First-principles data

CCSD(T)//ωB97X-D3(BJ) run on bond scission in a free Re(OH) molecule yielding Re and OH (remark: not checked against measurements; includes a large, rough spin-orbit shift) finished: bond dissociation energy at 0 K = 3.42 eV